Simulation summary

Task: estimate the r²SCANh result for Ac4BiO4Br (Cmmm, #65).
Answer: magnetic moment 0.00 μB/atom

Q: What does DFT-r2SCAN give for LiPd (P-6m2, #187)?
A: The shear modulus is 36 GPa and the Young's modulus is 94 GPa.

Q: What does DD-r²SCANH with spin-orbit coupling give for K2PdF4 (C2/m)?
A: The excess of the least direct gap over the band gap by DD-r2SCANH is 0.09 eV.

Task: estimate the r²SCAN+U result for Ba3BiMnF5 (R-3m, #166).
Answer: calculated band gap 0.57 eV

Task: estimate the r²SCAN+U+rVV10 result for Rb2AgFeCl6 (C2/m, #12).
Answer: density 3.56 g/cm³ and energy above competing phases -23 meV/atom

Task: estimate the DFT-HSE06 result for TiSnS3 (P2_1/c, #14).
Answer: calculated band gap 0.17 eV

Task: estimate the r²SCAN+U result for GdCrO3 (Pnma).
Answer: largest altermagnetic splitting 0.10 eV, mean altermagnetic splitting 0.019 eV and lead of the best altermagnetic order over the best other 0.4 meV per magnetic atom

Q: What does DFT-HSE06 give for hexagonal lanthanum oxide (P-3m1, #164)?
A: The magnetic moment is 0.00 μB/atom.

Task: estimate the DFT-PBE result for SiB5C (C2/m, #12).
Answer: magnetic moment 0.00 μB/atom

Q: What does DFT-r2SCAN give for CsIO4 (I41/a)?
A: The calculated least direct gap is 3.44 eV.

Task: estimate the DFT-r2SCAN result for RbAgTe (P6_3/mmc, #194).
Answer: formation energy -0.77 eV/atom

Task: estimate the r²SCAN+rVV10 result for LaAlCl (P-3m1, #164).
Answer: calculated band gap 0.00 eV